DFT results

ScMnGe (space group P4/nmm, #129) / RPA@PBEsol (remark: doubtful: it includes the strain energy of another functional's geometry) / formation energy -0.62 eV atom⁻¹
ZrTa2SiC4 (space group R3m) / GGA-PBEsol / formation energy -0.37 eV atom⁻¹
Mn4GaZn (space group Cmmm) / GGA-PBEsol / formation energy -0.09 eV atom⁻¹
Hf$_3$Mn$_2$Pd (space group P4/mmm, #123) / GGA-PBEsol / formation energy -0.37 eV atom⁻¹
Ir$_4$Zn$_3$Sn (space group I4/mmm, #139) / SevenNet-0 (machine-learned potential) / formation energy -0.19 eV atom⁻¹
Ti$_2$ZrMoTe$_8$ (space group P2/m, #10) / r2SCAN+rVV10 (remark: doubtful) / formation energy -0.70 eV atom⁻¹
Hf2CS MAX phase (space group P63/mmc) / HSE06 hybrid DFT (remark: doubtful: it includes the strain energy of another functional's geometry) / formation energy -1.50 eV atom⁻¹
BaVCoP$_2$ (space group I-4m2, #119) / MS-B86bl (remark: doubtful: it includes the strain energy of another functional's geometry) / formation energy -0.80 eV atom⁻¹
In$_4$GaAs$_4$Bi (space group R3m, #160) / rSCAN (remark: doubtful: it includes the strain energy of another functional's geometry) / formation energy -0.31 eV atom⁻¹
LuInAl$_2$O$_6$ (space group P4/mmm, #123) / HSE06 hybrid DFT (remark: doubtful: it includes the strain energy of another functional's geometry) / formation energy -2.55 eV atom⁻¹
MgCd$_2$SnSe$_4$ (space group Imm2, #44) / vdW-DF / formation energy -0.46 eV atom⁻¹
LaRu2FeO6 (space group R3) / rSCAN (remark: doubtful: it includes the strain energy of another functional's geometry) / formation energy -1.78 eV atom⁻¹
SrCaRu$_2$O$_6$ (space group C2/m, #12) / HSE06 hybrid DFT / formation energy -1.74 eV atom⁻¹
D019 Fe$_3$Sn (space group P6$_3$/mmc, #194) / GGA-PBEsol / formation energy 0.01 eV atom⁻¹
PbSnMgTe$_3$ (space group C2/m, #12), C2 atomic arrangement with 57% mixed pairs / GGA-PBEsol (remark: doubtful: a label or description may not fit the structure that was computed) / formation energy -0.48 eV atom⁻¹
Cu$_3$AsCl$_3$ (space group Pm, #6) / r2SCAN meta-GGA / formation energy -0.45 eV atom⁻¹